{"compound": "cubic Ca2HgSn", "space_group": "Fm-3m, no. 225", "system": "v_Hg^×", "method": "r2SCAN+rVV10", "M_tot(with vacancy) − M_tot(pristine) [Bohr magnetons]": 0.00}
{"compound": "trigonal CaRu2O6", "space_group": "P-31m, no. 162", "system": "v_O^×", "method": "r²SCAN", "M_tot(with vacancy) − M_tot(pristine) [Bohr magnetons]": 0.00}
{"compound": "orthorhombic V2SiO4", "space_group": "Imma, no. 74", "system": "Va_Si^×", "method": "r²SCAN", "M_tot(with vacancy) − M_tot(pristine) [Bohr magnetons]": 0.29}
{"compound": "monoclinic ordered Cd1.5Zn3.5Cl8", "space_group": "Pm, no. 6", "system": "v_Cd^×", "method": "r2SCAN+rVV10", "M_tot(with vacancy) − M_tot(pristine) [Bohr magnetons]": 0.00}
{"compound": "Ca2Ni2O5", "space_group": "Pbam", "system": "neutral O vacancy", "method": "r²SCAN", "M_tot(with vacancy) − M_tot(pristine) [Bohr magnetons]": 0.99}
{"compound": "orthorhombic Mg3NiO4", "space_group": "Cmmm, no. 65", "system": "v_O^×", "method": "r2SCAN+U", "M_tot(with vacancy) − M_tot(pristine) [Bohr magnetons]": 0.00}
{"compound": "monoclinic Li3Tl2Cd6InTe4Se8", "space_group": "P2, no. 3", "system": "v_Cd^×", "method": "r2SCAN+rVV10", "M_tot(with vacancy) − M_tot(pristine) [Bohr magnetons]": 0.00}
{"compound": "orthorhombic LiZnTaO4", "space_group": "Imma, no. 74", "system": "v_O^×", "method": "r²SCAN", "M_tot(with vacancy) − M_tot(pristine) [Bohr magnetons]": 0.00}
{"compound": "rhombohedral Ti7Nb2N9", "space_group": "R-3m, no. 166", "system": "v_N^×", "method": "r²SCAN", "M_tot(with vacancy) − M_tot(pristine) [Bohr magnetons]": 0.00}
{"compound": "monoclinic Ag2HgSnSe2S2", "space_group": "C2, no. 5", "system": "v_Ag^×", "method": "r2SCAN+rVV10", "M_tot(with vacancy) − M_tot(pristine) [Bohr magnetons]": 0.00}
{"compound": "wollastonite (CaSiO3)", "space_group": "P-1", "system": "neutral O vacancy", "method": "r²SCAN", "M_tot(with vacancy) − M_tot(pristine) [Bohr magnetons]": 0.00}
{"compound": "rhombohedral Ca3CdZnAs2S2", "space_group": "R3m, no. 160", "system": "v_S^×", "method": "r2SCAN+rVV10", "M_tot(with vacancy) − M_tot(pristine) [Bohr magnetons]": 0.00}
{"compound": "monoclinic Mg4TiMo3O12", "space_group": "Cm, no. 8", "system": "v_Ti^×", "method": "r²SCAN", "M_tot(with vacancy) − M_tot(pristine) [Bohr magnetons]": 0.00}
{"compound": "orthorhombic LiSr4SiS4", "space_group": "Pban, no. 50", "system": "v_S^×", "method": "r²SCAN", "M_tot(with vacancy) − M_tot(pristine) [Bohr magnetons]": 0.00}
{"compound": "rhombohedral CdPtO3", "space_group": "R-3, no. 148", "system": "v_O^×", "method": "r²SCAN", "M_tot(with vacancy) − M_tot(pristine) [Bohr magnetons]": 0.00}
{"compound": "tetragonal Hf12Co15Al32", "space_group": "P4/mmm, no. 123", "system": "v_Co^×", "method": "r²SCAN", "M_tot(with vacancy) − M_tot(pristine) [Bohr magnetons]": 6.4}
{"compound": "calcite LuBO3", "space_group": "R-3c", "system": "neutral O vacancy", "method": "r²SCAN", "M_tot(with vacancy) − M_tot(pristine) [Bohr magnetons]": 0.00}
{"compound": "cubic ScHf3Pt4Ge4", "space_group": "P-43m, no. 215", "system": "v_Hf^×", "method": "r²SCAN", "M_tot(with vacancy) − M_tot(pristine) [Bohr magnetons]": 0.00}
{"compound": "rhombohedral Ti4C3N", "space_group": "R-3m, no. 166", "system": "v_N^×", "method": "r²SCAN", "M_tot(with vacancy) − M_tot(pristine) [Bohr magnetons]": 0.00}
{"compound": "cubic Zr3Au4Sn4", "space_group": "P-43m, no. 215", "system": "v_Sn^×", "method": "r²SCAN", "M_tot(with vacancy) − M_tot(pristine) [Bohr magnetons]": 0.00}
{"compound": "Heusler Pd2MnAl", "space_group": "Fm-3m", "system": "neutral Mn vacancy", "method": "r²SCAN", "M_tot(with vacancy) − M_tot(pristine) [Bohr magnetons]": -4.02}
{"compound": "Er3CoI3", "space_group": "P21/m", "system": "neutral I vacancy", "method": "r2SCAN+rVV10", "remark": "4f moments left out", "M_tot(with vacancy) − M_tot(pristine) [Bohr magnetons]": 0.69}
{"compound": "monoclinic NaBa3GaAs2Te2", "space_group": "P2_1/c, no. 14", "system": "v_Te^×", "method": "r2SCAN+rVV10", "M_tot(with vacancy) − M_tot(pristine) [Bohr magnetons]": 1.04}
{"compound": "CuIn5Se4S4", "space_group": "F-43m", "system": "neutral In vacancy", "method": "r2SCAN+rVV10", "M_tot(with vacancy) − M_tot(pristine) [Bohr magnetons]": 2.92}